ZB GaN containing 25% zinc and 8.33% tungsten (cation basis) (stress-free, Ga32Zn12W4N48 SQS supercell, one configuration) was studied in r2SCAN+rVV10, where its effective coordination number of Ga equals 3.9, its mean bond length of Ga equals 1.943 Å, its effective coordination number of Zn equals 3.7, its mean bond length of Zn equals 2.009 Å, its effective coordination number of W equals 4.0 and its mean bond length of W equals 1.873 Å. Within r2SCAN+rVV10, magnesium and tungsten co-doped GaN, hexagonal BN-like polymorph with planarity enforced, 12.5% and 4.17% of cation sites respectively (stress-free, Ga40Mg6W2N48 SQS supercell, one configuration) is found to have an effective coordination number of Ga of 3.7, a mean bond length of Ga of 1.956 Å, an effective coordination number of Mg of 4.1, a mean bond length of Mg of 2.074 Å, an effective coordination number of W of 4.0 and a mean bond length of W of 1.908 Å. magnesium and tin co-doped GaN, hexagonal BN-like polymorph with planarity enforced, 12.5% and 12.5% of cation sites respectively (stress-free, Ga36Mg6Sn6N48 SQS supercell, one configuration) was studied in r2SCAN+rVV10, where its effective coordination number of Ga equals 3.6, its mean bond length of Ga equals 1.957 Å, its effective coordination number of Sn equals 4.5, its mean bond length of Sn equals 2.086 Å, its effective coordination number of Mg equals 4.1 and its mean bond length of Mg equals 2.090 Å. lithium and silicon co-doped GaN, hexagonal BN-like polymorph with planarity enforced, 2.08% and 4.17% of cation sites respectively (stress-free, Ga45Si2LiN48 SQS supercell, one configuration) was studied in r2SCAN+rVV10, where its effective coordination number of Ga equals 3.5, its mean bond length of Ga equals 1.937 Å, its effective coordination number of Si equals 3.8, its mean bond length of Si equals 1.805 Å, its effective coordination number of Li equals 3.3 and its mean bond length of Li equals 1.986 Å. calcium and tin co-doped GaN, hexagonal BN-like polymorph with planarity enforced, 16.7% and 16.7% of cation sites respectively (stress-free, Ga32Ca8Sn8N48 SQS supercell, one configuration) was studied in r2SCAN+rVV10, where its effective coordination number of Ga equals 3.7, its mean bond length of Ga equals 1.980 Å, its effective coordination number of Ca equals 4.7, its mean bond length of Ca equals 2.293 Å, its effective coordination number of Sn equals 4.5 and its mean bond length of Sn equals 2.113 Å. zinc blende GaN with Li on 8.33% of the cation sites and Hf on 16.7% of the cation sites (stress-free, one quasi-random Ga36Hf8Li4N48 cell) was studied in r2SCAN+rVV10, where its effective coordination number of Ga equals 3.9, its mean bond length of Ga equals 1.950 Å, its effective coordination number of Li equals 3.8, its mean bond length of Li equals 2.044 Å, its effective coordination number of Hf equals 3.9 and its mean bond length of Hf equals 2.036 Å. Within r2SCAN+rVV10, polar orthorhombic (Pca21) Hf0.5Zr0.5O2 with Ga on 12.5% of the cation sites and compensating vacancies on 3.12% of the O sites (clamped to the polar phase's (001) plane at 0% biaxial strain, in its own lowest orientation, one quasi-random Hf14Zr14Ga4O62 cell) is found to have an effective coordination number of Ga of 5.1, a mean bond length of Ga of 1.960 Å, an effective coordination number of Hf of 6.4, a mean bond length of Hf of 2.116 Å, an effective coordination number of Zr of 6.4 and a mean bond length of Zr of 2.129 Å.